Calculated properties

Compound & Space group & Theory & Remark & K$_0$ [GPa] \\
\hline
Eu$_2$HfP$_4$Zr & P2/m & r2SCAN meta-GGA & not the ground state & 89 \\
As$_4$Cd$_2$SiSn & I$\bar{4}$2m & PET-MAD-S 1.6 (machine-learned potential) & - & 58 \\
Y3Al & Pm-3m & r2SCAN meta-GGA & - & 51 \\
As$_5$In$_6$P & P3m1 & DFT (PBEsol) & - & 57 \\
AlGaLaZn$_2$ & Imm2 & PET-OMat-S (machine-learned potential) & - & 72 \\
CaCuGa$_2$Pd & I$\bar{4}$m2 & PET-OMat-S (machine-learned potential) & - & 69 \\
MgBeGe2As4 & I-4 & PET-OMAD-S (machine-learned potential) & - & 61 \\
Ge$_9$Si & I$\bar{4}$ & DFT-LDA & - & 75 \\
Mo$_5$Ti$_3$ & C2 & DFT (PBEsol) & - & 208 \\
In2Al2SSe3 & Cm & DFT-LDA & - & 30 \\
CdScSe2 & P4/mmm & PET-OMat-S (machine-learned potential) & - & 61 \\
Cu$_3$Hf$_2$Rh & P4mm & DFT (PBEsol) & - & 164 \\
O$_4$ScTa & Pnc2 & DFT (PBEsol) & - & 181 \\
Co2Pd5Pt & I4/mmm & DFT (PBEsol) & - & 215 \\
S$_3$Sc$_2$SeY$_2$ & Pm & DFT (PBEsol) & - & 98 \\
Ca$_2$GaInN$_2$ & P4mm & HSE06 hybrid DFT & - & 79 \\
Al$_2$CoNi$_2$Rh$_3$ & Fmmm & r2SCAN meta-GGA & doubtful & 209 \\
WIr2Rh & Cmcm & PET-OMat-S (machine-learned potential) & - & 328 \\
AuHfIn & F$\bar{4}$3m & WC & - & 128 \\
Ga$_5$InSb$_6$ & P3m1 & MACE-MPA-0+D3(BJ) (machine-learned potential) & - & 53 \\
CsI$_2$In & C2/c & PET-OMat-S (machine-learned potential) & - & 6 \\
Al$_2$CaNi$_2$Pt & Cmmm & MACE-MPA-0 (machine-learned potential) & - & 102 \\
RbRhSe2 & R3m & PET-OMAD-S (machine-learned potential) & - & 58 \\
AlO$_4$V & C2/m & HSE12 & - & 169 \\
H$_6$LaNaRu & F$\bar{4}$3m & PET-OMAD-S (machine-learned potential) & - & 56 \\
C$_2$HfW$_2$ & R$\bar{3}$m & PET-MAD-S 1.6 (machine-learned potential) & - & 274 \\
CdHgSTe & R3m & DFT (PBEsol) & - & 48 \\
Sc6Bi2PS3 & C2/m & PET-OMAD-S (machine-learned potential) & - & 86 \\
Pd$_3$Zr & I4/mmm & EAM (force field) & - & 160 \\
FeW$_3$ & R$\bar{3}$m & PET-OMat-S (machine-learned potential) & - & 241 \\
HgMgSe$_3$Zn & P3m1 & PET-MAD-S 1.6 (machine-learned potential) & - & 50 \\
AuBrClINa$_4$ & P2/m & SevenNet-l3i5 (machine-learned potential) & - & 17 \\